First-principles data

| Compound | Symmetry | Case | Theory | Calculated smallest direct gap [eV] |
|---|---|---|---|---|
| Mg2STe | R3m | +4.5% (0001) biaxial strain | HSE06 | 2.477 |